DFT results

Compound; Symmetry; Method; Result
Am1 Cl6 Cs2 Cu1; Fm-3m; r2SCAN+rVV10; "absorption cross section per particle volume (C_abs/V) for a small sphere immersed in water, 400 to 700 nm 0.18 μm²/μm³; absorption cross section per particle volume (C_abs/V) for a small sphere immersed in water, 700 to 1350 nm 0.92 μm²/μm³"
Bi6 Pd2 Pt1; P-31m; r2SCAN+rVV10; "interband ε_2 at 3 eV 9.9; interband ε_2 at 5 eV 5.1"
Ba1 Bi2 O9 Ta2; Cmc2_1; r²SCAN; "nearest-neighbour Ta–O distance 1.87 Å; nearest-neighbour Bi–O distance 2.16 Å; nearest-neighbour Ba–O distance 2.78 Å"
C14H8ClCrHgNO3; P21; r2SCAN+rVV10 shifted to the HSE06 gap; "direct absorption onset at α = 1 μm⁻¹ 3.32 eV; calculated absorption threshold measured from the band-gap energy 0.04 eV; direct absorption onset at α = 10 μm⁻¹ 3.37 eV; linear absorption coefficient (direct transitions, 589 nm) 0.00 per μm; photovoltaic efficiency limit of a 0.5 μm film from direct optical transitions 1.9 %"
C14H13N3OS; P-1; r2SCAN+rVV10; "C44 5.0 GPa; C55 7.9 GPa; C66 7.2 GPa; C14 -2.8 GPa; C15 1.2 GPa; C16 -5.2 GPa"
La1 Mg4; I4/m; r²SCAN; "interband ε_2 at 3 eV 7.0; interband ε_2 at 5 eV 3.1"
Mg4RhAu2; R-3m; r²SCAN; "interband ε_2 at 3 eV 9.3; interband ε_2 at 5 eV 4.2"
Be1 Rb1 Sc1 Se3; P2_1/m; HSE06; calculated band gap E_g 2.52 eV
Al1 Ge1 P1 Sr2; P2_1/m; r2SCAN+rVV10; E(VB) − E(VB−1) 0.45 eV
Ag2 Cl4 H1 Na1; Fmm2; r²SCAN; "V_zz at the H nucleus 0.46 ×10²¹ V/m²; (V_xx − V_yy)/V_zz at the H site 0.21; magnitude of the H quadrupole coupling constant 0.032 MHz; max. NQR freq. (H) 0.026 MHz"
C2 Cr5; C2/c; r²SCAN; "intraband plasma frequency 2.58 eV; square root of the mean-square Fermi velocity 1.99 ×10⁵ m/s; bulk resistivity × electron mean free path 15.7 ×10⁻¹⁶ Ω m²; ω_p,min 2.20 eV; Drude plasma energy (maximum over directions) 2.89 eV; ρ × λ (best axis) 12.6 ×10⁻¹⁶ Ω m²"
Ac2 Np1 O6; Pnnm; r2SCAN+U; magnetisation μ_0M 0.064 T
Al1 Ir1 La1; Pnma; r²SCAN; "absorption cross section per particle volume (C_abs/V) for a small sphere immersed in water, 400 to 700 nm 12 μm²/μm³; absorption cross section per particle volume (C_abs/V) for a small sphere immersed in water, 700 to 1350 nm 5.1 μm²/μm³"
Mo1 Ru1 V1 W1; F-43m; r²SCAN; net magnetic moment μ 0.12 Bohr magnetons per atom
Fe8 Mn1 Zr3; R3m; r²SCAN; manganese site moment 3.71 μ_B
Ag1 Cu4 Zn8; I4/mmm; r²SCAN; cell volume per atom 13.7 A^3/atom
CsCl-type LaCd; -; r²SCAN; "CIELAB lightness L* 82; a* value -7; yellowness (b*) 6; CIE 1976 a,b chroma 9"
Ca3 I3 P1; P2_1/m; r2SCAN+rVV10; "calculated direct gap E_g^dir 2.20 eV; calculated electronic band gap E_g with SOC included 2.18 eV"
Ni2TaAl; Fm-3m; r²SCAN; "Ni 3d contribution to N(E_F) in states per eV per Ni atom 0.52; Ta 5d contribution to N(E_F) in states per eV per Ta atom 0.66; Al 3p contribution to N(E_F) in states per eV per Al atom 0.21"
Ag3 Ga2 Sc2; Cmmm; r²SCAN; "shear modulus of elasticity 37.7 GPa; modulus of elasticity in tension 98.8 GPa; lateral contraction ratio ν 0.31; ρ_calc 7.21 g/cm³; bulk modulus B 84.7 GPa; Ranganathan–Ostoja-Starzewski anisotropy index 1.4"
Fe1 In1 Na2 O4; P2/m; r2SCAN+U; average spin moment per Fe atom including induced moments 5 μ_B
C15H16AlN3O; P-1; r2SCAN+rVV10; "electron occupation of the 2p subshell per carbon atom 2.9; DOS-weighted average of E − E_VBM over occupied C 2p states -4.61 eV; electron occupation of the 2p subshell per oxygen atom 4.7; DOS-weighted average of E − E_VBM over occupied O 2p states -5.00 eV"
Sr2ZnIn; Fm-3m; r²SCAN; "mean Bader atomic volume of strontium 22.1 Å3; mean Bader atomic volume of zinc 35.8 Å3; mean Bader atomic volume of indium 46.8 Å3"
HfTiAuIn; P4mm; r²SCAN; "intraband plasma frequency 4.35 eV; square root of the mean-square Fermi velocity 4.48 ×10⁵ m/s; bulk resistivity × electron mean free path 12.3 ×10⁻¹⁶ Ω m²; ω_p,min 3.32 eV; Drude plasma energy (maximum over directions) 4.79 eV; ρ × λ (best axis) 10.2 ×10⁻¹⁶ Ω m²"